When RhAl in Pm-3m is calculated with PBEsol + non-self-consistent spin-orbit coupling on rescaled r2SCAN geometries (remark: not checked against measurements), the bulk ballistic G/A along [011] (T = 300 K) is 0.422 ×10¹⁵ S/m².
When intermetallic IrAl in Pm-3m is calculated with PBEsol on rescaled r2SCAN geometries (remark: not checked against measurements), the bulk ballistic G/A along [1-10] (T = 300 K) is 0.321 ×10¹⁵ S/m².
We ran PBEsol on rescaled r2SCAN geometries on TiSi2 in Fddd (with a the shortest axis and c the longest) (remark: not checked against measurements) and found that its bulk ballistic G/A along [10-1] (T = 300 K) is 0.586 ×10¹⁵ S/m².
We ran PBEsol on rescaled r2SCAN geometries on TiN in Fm-3m (remark: not checked against measurements) and found that its bulk ballistic G/A along [1-21] (T = 300 K) is 1.30 ×10¹⁵ S/m².
When TaP (tantalum phosphide) in I4₁md is calculated with r²SCAN (remark: not checked against measurements), the bulk ballistic G/A along [1-10] (T = 300 K) is 0.0540 ×10¹⁵ S/m².
We ran PBEsol + non-self-consistent spin-orbit coupling on Pt (platinum) in Fm-3m (remark: not checked against measurements) and found that its bulk ballistic G/A along [10-1] (T = 300 K) is 1.76 ×10¹⁵ S/m².
We ran PBEsol on Co (cobalt) in Fm-3m (remark: not checked against measurements) and found that its bulk ballistic G/A along [1-21] (T = 300 K) is 1.68 ×10¹⁵ S/m².
When TiAl (titanium aluminide) in P4/mmm (indexed in the four-atom cell setting) is calculated with RPBE on rescaled r2SCAN geometries (remark: not checked against measurements), the bulk ballistic G/A along [001] (T = 300 K) is 0.716 ×10¹⁵ S/m².
We ran PBEsol on rescaled r2SCAN geometries on NiSi2 in Fm-3m (remark: not checked against measurements) and found that its bulk ballistic G/A along [001] (T = 300 K) is 0.552 ×10¹⁵ S/m².
We ran RPBE on rescaled r2SCAN geometries on CoSi2 in Fm-3m (remark: not checked against measurements) and found that its bulk ballistic G/A along [011] (T = 300 K) is 0.783 ×10¹⁵ S/m².
When Ta (tantalum) in Im-3m is calculated with r²SCAN (remark: not checked against measurements), the bulk ballistic G/A along [111] (T = 300 K) is 1.71 ×10¹⁵ S/m².
When Ir (iridium) in Fm-3m is calculated with PBEsol + non-self-consistent spin-orbit coupling on rescaled r2SCAN geometries (remark: not checked against measurements), the bulk ballistic G/A along [1-10] (T = 300 K) is 1.94 ×10¹⁵ S/m².